compound; symmetry; case; functional; remark; result
Ca₄NiO₆; #167; Se substitutional on O, 1 in 24; DFT-r2SCAN; doubtful: this method may have relaxed the cell to another structure than the given one; "computed largest energy gap near the Fermi level 0.535 eV; computed occupied-unoccupied gap 0.535 eV"
L12 Pd₃Cu; -; Co substitutional on Cu, 1 in 8; DFT-r2SCAN; doubtful; "density of states within about 0.4 eV of the Fermi energy 0.962 states/eV per atom; spin polarization P close to the Fermi level -9.67 %; total magnetic moment per cell 2.839 Bohr magnetons"